{"formula": "rhombohedral MgZn4S3Se2", "sg": "No. 160", "case": "-1.6% biaxial strain in the (0001) plane", "xc": "GGA-PBEsol", "effective mass of electrons [m_0]": 0.15}
{"formula": "Zn2GaAl3O8", "sg": "R-3m", "xc": "BLYP", "effective mass of electrons [m_0]": 0.34}
{"formula": "orthorhombic Ge3Pb5O8", "sg": "No. 44", "xc": "vdW-DF-C09", "effective mass of electrons [m_0]": 0.30}
{"formula": "monoclinic Rb2K3Cl5", "sg": "No. 12", "case": "+2.4% biaxial strain in the (010) plane", "xc": "WC", "effective mass of electrons [m_0]": 0.39}
{"formula": "W3MoS7Te", "case": "nanosheet, -1.2% biaxial strain in its plane", "xc": "revTPSS", "effective mass of electrons [m_0]": 0.44}
{"formula": "rhombohedral Ga2Al2BP5", "sg": "No. 160", "case": "-1.5% uniaxial strain along [11-20]", "xc": "GGA-PBE", "effective mass of electrons [m_0]": 0.23}
{"formula": "beta-tridymite silicon(IV) oxide", "sg": "No. 194", "xc": "mBJ", "effective mass of electrons [m_0]": 0.57, "experimental value": "SiO2 (amorphous): electron mass 0.5 m_e (film, tunnelling effective mass, thermally grown thin oxide, Fowler-Nordheim tunnelling)"}
{"formula": "rhombohedral Cd7S6Se", "sg": "No. 160", "case": "-1.5% biaxial strain in the (0001) plane, other dimensions held", "xc": "GGA-PBE", "effective mass of electrons [m_0]": 0.11}
{"formula": "In2GaAlO6", "sg": "Cm", "case": "-1% uniaxial strain along [010]", "xc": "GGA-PBEsol", "effective mass of electrons [m_0]": 0.22}
{"formula": "orthorhombic LiMnPO4 (lithium manganese(II) phosphate)", "sg": "No. 62", "case": "+3% uniaxial strain along [001]", "xc": "PBEsol+U", "remark": "not the ground state", "effective mass of electrons [m_0]": 0.47}
{"formula": "Sc3InN4", "sg": "P21/m", "case": "+0.75% uniaxial strain along [100]", "xc": "r²SCAN", "effective mass of electrons [m_0]": 0.46}
{"formula": "monoclinic CuInW2O8", "sg": "No. 3", "xc": "mBJ", "effective mass of electrons [m_0]": 2.63}
{"formula": "monoclinic HfPtS2Se2", "sg": "No. 6", "case": "+6.75% shear strain between [010] and [100]", "xc": "GGA-PBEsol", "remark": "doubtful: the gap is so narrow that the bands may be inverted", "effective mass of electrons [m_0]": 0.51}
{"formula": "monoclinic MgZn3O4", "sg": "No. 9", "case": "-3% biaxial strain in the (001) plane", "xc": "r²SCAN", "effective mass of electrons [m_0]": 0.25}
{"formula": "monoclinic In7P6As", "sg": "No. 8", "xc": "GGA-PBEsol", "effective mass of electrons [m_0]": 0.03}
{"formula": "Ruddlesden–Popper Sr3Ti2O7", "sg": "I4/mmm", "xc": "LAK", "effective mass of electrons [m_0]": 0.69}